* B4C [Cm], point defect Se(i): r2SCAN, against HSE06's band edges defect's donor level, below the conduction-band bottom 2.38 eV, defect's acceptor level, above the valence-band top 2.65 eV, defect's deepest level, from the nearer band edge 1.42 eV
* In2AlN3 [Cmc21], point defect Be(Al): r2SCAN, against HSE06's band edges defect's donor level, below the conduction-band bottom 1.51 eV, defect's acceptor level, above the valence-band top 0.55 eV, defect's deepest level, from the nearer band edge 0.55 eV
* Al2Ge2O7 [C2/c], point defect Na(i): r2SCAN, against HSE06's band edges defect's donor level, below the conduction-band bottom 0.86 eV, defect's deepest level, from the nearer band edge 0.86 eV
* MgIn2SnAs4 [I-42m], point defect C(i): r2SCAN+rVV10, against HSE06's band edges defect's donor level, below the conduction-band bottom 0.32 eV, defect's acceptor level, above the valence-band top 0.84 eV, defect's deepest level, from the nearer band edge 0.32 eV
* 8-MnP4 [C2/c], point defect Cr(Mn): r2SCAN, against HSE06's band edges defect's donor level, below the conduction-band bottom 0.68 eV, defect's deepest level, from the nearer band edge 0.68 eV, defect's acceptor level, above the valence-band top 1.05 eV, defect's classical barrier to capture 3.24 eV, peak energy of the acceptor's emission 0.98 eV
* Mg3CdTe4 [P-43m], point defect O(i): r2SCAN+rVV10, against HSE06's band edges defect's donor level, below the conduction-band bottom 2.57 eV, defect's acceptor level, above the valence-band top 1.30 eV, defect's deepest level, from the nearer band edge 1.30 eV
* polar orthorhombic ZrO2, substitutional vanadium on the Zr site: r2SCAN, against HSE06's band edges defect's donor level, below the conduction-band bottom 3.26 eV, defect's acceptor level, above the valence-band top 2.79 eV, defect's deepest level, from the nearer band edge 2.70 eV
* Ba3TaAs3O [Pnma], Fe on Ta's site: r2SCAN+rVV10, against HSE06's band edges defect's donor level, below the conduction-band bottom 1.58 eV, defect's acceptor level, above the valence-band top 0.59 eV, defect's deepest level, from the nearer band edge 0.67 eV
* SiSeS [P21/c], point defect Sb(Si): r2SCAN+rVV10, against HSE06's band edges defect's donor level, below the conduction-band bottom 2.50 eV, defect's acceptor level, above the valence-band top 1.70 eV, defect's deepest level, from the nearer band edge 1.70 eV
* HgCd2Te3 [Cc], point defect Cl(i): r2SCAN+rVV10, against HSE06's band edges defect's donor level, below the conduction-band bottom 0.39 eV, defect's acceptor level, above the valence-band top 0.62 eV, defect's deepest level, from the nearer band edge 0.39 eV
* pyrochlore-type Sc2Si2O7, point defect Mg(i): r2SCAN, against HSE06's band edges defect's donor level, below the conduction-band bottom 0.94 eV, defect's deepest level, from the nearer band edge 1.22 eV
* Ag2CuPSe4 [I-4], point defect H(i): r2SCAN, against HSE06's band edges defect's donor level, below the conduction-band bottom 0.39 eV, defect's deepest level, from the nearer band edge 0.39 eV, defect's acceptor level, above the valence-band top 0.88 eV, formation energy of interstitial H⁺ at the valence-band top 0.81 eV